{"formula": "Na7O2(PO4)", "sg": "Cc", "xc": "PBEsol", "ΔE_f [eV per atom]": -1.8}
{"formula": "Na2P3H", "sg": "P-1", "xc": "r²SCAN", "ΔE_f [eV per atom]": -0.3}